Computed values

- HfIn<sub>3</sub>N<sub>4</sub> (Pm-3m), -0.8% biaxial strain in the (110) plane: HSE06 average DOS within approximately ±0.2 eV of the Fermi level 0.241 states/eV per atom, strain energy per atom 1.197 meV per atom, mean in-plane normal stress in the tension-positive convention -1.947 GPa
- PdTe (R3m): HSE06 average DOS within approximately ±0.2 eV of the Fermi level 0.365 states/eV per atom
- Ta<sub>3</sub>AlC (Cmcm), on the lattice of Ta3GaC: r²SCAN average DOS within approximately ±0.2 eV of the Fermi level 0.362 states/eV per atom
- MgSrRh<sub>4</sub> (F-43m): PBEsol average DOS within approximately ±0.2 eV of the Fermi level 1.122 states/eV per atom, Voigt–Reuss–Hill shear modulus 38.95 GPa, aggregate Young's modulus Y (VRH) 107.2 GPa, c<sub>11</sub> 176.5 GPa, c<sub>12</sub> 127.1 GPa, c<sub>44</sub> 52.89 GPa
- AgSi (P21/m): HSE06 average DOS within approximately ±0.2 eV of the Fermi level 0.198 states/eV per atom, avg. Fermi velocity v<sub>F</sub> 10.79 10⁵ m/s
- MoCuAl<sub>4</sub> (I4/mmm): HSE06 average DOS within approximately ±0.2 eV of the Fermi level 0.131 states/eV per atom
- Pd<sub>3</sub>In (Pm-3m), -1.6% uniaxial strain along [110]: HSEsol average DOS within approximately ±0.2 eV of the Fermi level 0.463 states/eV per atom, avg. Fermi velocity v<sub>F</sub> 5.667 10⁵ m/s, strain energy per atom 1.474 meV per atom, stress along the uniaxial loading direction (positive for tension) -1.319 GPa
- Cd<sub>2</sub>AgZn (P4mm), on the lattice of Au2AgZn: r²SCAN+SOC average DOS within approximately ±0.2 eV of the Fermi level 0.216 states/eV per atom
- Zr3SiSe (Cmcm), +0.8% biaxial strain in the (001) plane: r²SCAN average DOS within approximately ±0.2 eV of the Fermi level 0.487 states/eV per atom, strain energy per atom 1.335 meV per atom, mean in-plane normal stress in the tension-positive convention 1.223 GPa
- BaZn2Ni (R-3m): r²SCAN+rVV10+SOC average DOS within approximately ±0.2 eV of the Fermi level 0.627 states/eV per atom, avg. Fermi velocity v<sub>F</sub> 4.710 10⁵ m/s
- Sc<sub>2</sub>N (P-3m1): WC average DOS within approximately ±0.2 eV of the Fermi level 0.957 states/eV per atom, avg. Fermi velocity v<sub>F</sub> 2.430 10⁵ m/s
- SnSeTe (P6<sub>3</sub>mc), on the lattice of TiSeTe: r²SCAN average DOS within approximately ±0.2 eV of the Fermi level 0.473 states/eV per atom
- LuNi<sub>2</sub>Si<sub>2</sub> (I4/mmm), -2% uniaxial strain along [100]: SOGGA average DOS within approximately ±0.2 eV of the Fermi level 0.641 states/eV per atom, strain energy per atom 3.325 meV per atom, stress along the uniaxial loading direction (positive for tension) -3.612 GPa
- Ti<sub>2</sub>ZrMo<sub>2</sub> (R-3m): MS0 average DOS within approximately ±0.2 eV of the Fermi level 1.172 states/eV per atom
- Nb<sub>2</sub>SiC (P6<sub>3</sub>/mmc): PBEsol average DOS within approximately ±0.2 eV of the Fermi level 0.359 states/eV per atom, Voigt–Reuss–Hill shear modulus 116.8 GPa, aggregate Young's modulus Y (VRH) 297.9 GPa, c<sub>11</sub> 322.1 GPa, c<sub>12</sub> 141.7 GPa, c<sub>13</sub> 183.5 GPa
- TiNbMoCu (F-43m): HSEsol average DOS within approximately ±0.2 eV of the Fermi level 0.740 states/eV per atom, avg. Fermi velocity v<sub>F</sub> 4.216 10⁵ m/s
- Zr<sub>3</sub>AgZn<sub>2</sub> (P4/mmm): r²SCAN average DOS within approximately ±0.2 eV of the Fermi level 0.594 states/eV per atom
- WO<sub>2</sub> (Fm-3m): r²SCAN+SOC average DOS within approximately ±0.2 eV of the Fermi level 1.381 states/eV per atom
- CoPtAl5 (Cm): SCAN average DOS within approximately ±0.2 eV of the Fermi level 0.343 states/eV per atom
- NbW<sub>3</sub>Ti<sub>2</sub>C<sub>3</sub> (P3m1), on the lattice of NbW3Mo2C3: r²SCAN-L average DOS within approximately ±0.2 eV of the Fermi level 0.412 states/eV per atom
- ScIrAg<sub>6</sub> (Fm-3m): PBEsol+SOC (remark: doubtful) average DOS within approximately ±0.2 eV of the Fermi level 0.569 states/eV per atom
- ordered Sn<sub>0.4</sub>Si<sub>0.6</sub> (R3m): r²SCAN average DOS within approximately ±0.2 eV of the Fermi level 0.018 states/eV per atom
- Hf2Mo (I4/mmm): r²SCAN average DOS within approximately ±0.2 eV of the Fermi level 1.264 states/eV per atom, avg. Fermi velocity v<sub>F</sub> 3.605 10⁵ m/s, intraband plasma frequency ω<sub>p</sub> (isotropic average) 5.292 eV, ab-plane unscreened plasma frequency 5.559 eV, unscreened plasma frequency along c 4.712 eV, direction-averaged ρλ 7.518 10⁻¹⁶ Ω m²
- WNb (P21/m): LDA average DOS within approximately ±0.2 eV of the Fermi level 0.659 states/eV per atom, avg. Fermi velocity v<sub>F</sub> 6.230 10⁵ m/s
- La<sub>2</sub>Pd<sub>2</sub>GeAs (P-6m2), at 4 GPa: HSEsol+SOC average DOS within approximately ±0.2 eV of the Fermi level 0.476 states/eV per atom
- Sr<sub>2</sub>NaLaIr (P4/mmm), on the lattice of Sr2CaLaIr: PBEsol average DOS within approximately ±0.2 eV of the Fermi level 0.596 states/eV per atom, intraband plasma frequency ω<sub>p</sub> (isotropic average) 2.868 eV, ab-plane unscreened plasma frequency 2.863 eV, unscreened plasma frequency along c 2.878 eV, direction-averaged ρλ 29.01 10⁻¹⁶ Ω m², (ρλ)_ab 29.03 10⁻¹⁶ Ω m²
- MoTaC<sub>2</sub> (P3m1): MS1 average DOS within approximately ±0.2 eV of the Fermi level 0.440 states/eV per atom
- SrCu (R-3m): MN12-L average DOS within approximately ±0.2 eV of the Fermi level 0.636 states/eV per atom, avg. Fermi velocity v<sub>F</sub> 4.285 10⁵ m/s
- InGaB<sub>2</sub>P<sub>3</sub>Sb (Cm): HSEsol average DOS within approximately ±0.2 eV of the Fermi level 0.067 states/eV per atom
- Mg<sub>2</sub>CdPd<sub>3</sub>Zn<sub>2</sub> (Immm): r²SCAN average DOS within approximately ±0.2 eV of the Fermi level 0.268 states/eV per atom
- TaNb3AsBi3 (Pmm2), +2.4% uniaxial strain along [010]: r²SCAN+SOC average DOS within approximately ±0.2 eV of the Fermi level 0.276 states/eV per atom
- Ga<sub>5</sub>N<sub>2</sub>Sb<sub>3</sub> (R3m): HISS average DOS within approximately ±0.2 eV of the Fermi level 0.094 states/eV per atom